Computed values

- tetragonal VAg [P4/nmm, #129], at 16 gigapascals: HSE12s (remark: without LO-TO splitting) maximum zone-center phonon frequency (no LO-TO splitting) 342 cm-1
- trigonal Li2Ta2SeS3 [P3m1, #156], uniaxially strained by +1.5% along [1-100], zero transverse strain: r2SCAN (remark: without LO-TO splitting) maximum zone-center phonon frequency (no LO-TO splitting) 445 cm-1
- trigonal Co2AlSi2 [P-3m1, #164], under biaxial strain of +1.5% in the (10-10) plane: optPBE-vdW (remark: without LO-TO splitting) maximum zone-center phonon frequency (no LO-TO splitting) 390 cm-1
- rhombohedral Mn3Te4 [R-3m, #166]: rVV10 (remark: without LO-TO splitting) maximum zone-center phonon frequency (no LO-TO splitting) 187 cm-1
- trigonal Ba2LaS3 [P-3m1, #164], in the unit cell of Ca2LaS3: r2SCAN (remark: without LO-TO splitting) maximum zone-center phonon frequency (no LO-TO splitting) 313 cm-1
- tetragonal CoAlCu [I4mm, #107]: r2SCAN (remark: without LO-TO splitting) maximum zone-center phonon frequency (no LO-TO splitting) 334 cm-1
- cubic ZrPtNi4 [F-43m, #216]: HSE03 (remark: without LO-TO splitting) maximum zone-center phonon frequency (no LO-TO splitting) 371 cm-1
- hexagonal HfZrCN [P-6m2, #187]: PET-MAD-S 1.6 (machine-learned potential) (remark: without LO-TO splitting) maximum zone-center phonon frequency (no LO-TO splitting) 703 cm-1
- monoclinic In4Al3P6Sb [Cm, #8], +4.5% [001]/[010] shear strain: r2SCAN (remark: without LO-TO splitting) maximum zone-center phonon frequency (no LO-TO splitting) 430 cm-1
- Cd7S5Se2 [R3m]: PBEsol (remark: without LO-TO splitting) maximum zone-center phonon frequency (no LO-TO splitting) 292 cm-1
- trigonal V2STe3 [P-3m1, #164]: r2SCAN+rVV10 (remark: without LO-TO splitting) maximum zone-center phonon frequency (no LO-TO splitting) 330 cm-1
- ZrVSn [I4/mmm]: HSEsol+SOC (remark: without LO-TO splitting) maximum zone-center phonon frequency (no LO-TO splitting) 289 cm-1
- rhombohedral GeSiCSn [R3m, #160]: r2SCAN (remark: without LO-TO splitting) maximum zone-center phonon frequency (no LO-TO splitting) 721 cm-1
- rhombohedral Cd3ZnTe4 [R3m, #160]: PET-MAD-S 1.6+D3(BJ) (machine-learned potential) (remark: without LO-TO splitting) maximum zone-center phonon frequency (no LO-TO splitting) 188 cm-1
- BeAg2PbTe3Se [P1]: r2SCAN (remark: without LO-TO splitting) maximum zone-center phonon frequency (no LO-TO splitting) 463 cm-1
- monoclinic Rb2ZrF4Cl2 [C2/m, #12]: PBEsol (remark: without LO-TO splitting) maximum zone-center phonon frequency (no LO-TO splitting) 553 cm-1